First-principles data

Task: estimate the HSE06@PBE result for cesium magnesium fluoride (CsMgF₃) in Pm-3m (+2.4% (001) biaxial strain).
Answer: calculated band gap 8.9 eV

Task: estimate the r²SCAN+rVV10 result for SnSeTe in P3m1.
Answer: calculated band gap 0.0 eV

Task: estimate the rev-vdW-DF2 result for Ge2Y2Te5 in P-3m1 (-1.5% biaxial strain in the (0001) plane).
Answer: calculated band gap 1.0 eV

Q: What does GGA-PBEsol give for manganese bismuth oxide (MnBiO₄) in Cmcm?
A: The calculated band gap is 0.0 eV.

Q: What does r²SCANh give for MgGeSb₂ in Pna2₁?
A: The calculated band gap is 1.1 eV.

Task: estimate the PBE+D3(BJ) result for TiPt₃SSe₇ in P3m1 (-1.2% (11-20) biaxial strain).
Answer: calculated band gap 0.0 eV

Q: What does GGA-PBEsol give for intermetallic NbW₆ in Fmmm?
A: The calculated band gap is 0.0 eV.

Task: estimate the GGA-PBEsol result for K2NiF4-type Ba₂SnO₄.
Answer: calculated band gap 2.7 eV

Task: estimate the GW (G₀W₀@PBE) result for YAlPAs in R3m.
Answer: calculated band gap 2.0 eV

Task: estimate the GGA-PBE result for indium gallium aluminum arsenide (InGaAlAs₃) in Imm2 (ε_[010] = -1.5%, uniaxial).
Answer: calculated band gap 0.3 eV

Task: estimate the LAK result for CuZnSe2 in R3m (-2% biaxial strain in the (0001) plane).
Answer: calculated band gap 0.0 eV

Q: What does GGA-PBEsol give for strontium aluminum zirconium oxide (SrAl₂ZrO₆) in P4/mmm?
A: The calculated band gap is 1.7 eV.

Q: What does LAK give for zirconium molybdenum cobalt silicide (ZrMoCoSi₂) in I-4m2 (+1% (001) biaxial strain)?
A: The calculated band gap is 0.0 eV.

Q: What does GW (G₀W₀@PBEsol) give for GeSiN₂O in P2₁ (+1.5% (100) biaxial strain)?
A: The calculated band gap is 5.5 eV.

Task: estimate the PBE+D3(BJ) result for ordered Sn₁.₅Ge₁.₅N₄ in C2.
Answer: calculated band gap 0.5 eV

Q: What does GLLB-SC give for PbGeSeS₃ in P1 (using the SnGeSeS₃ cell parameters)?
A: The calculated band gap is 1.5 eV.